Computed values

PET-OMat-S (machine-learned potential) run on Ti3Co2Ga3 (P-62m), (10-10) slab, film 22.8 angstroms in thickness finished: surface energy = 2.06 J/m^2